{"formula": "AlAs3In2", "sg": "P-3m1", "case": "neutral As-site vacancy (V_As) (next to 6 In), 24-atom cell", "xc": "LDA", "remark": "doubtful", "density of states within about 0.4 eV of the Fermi level [states/eV per atom]": 0.374}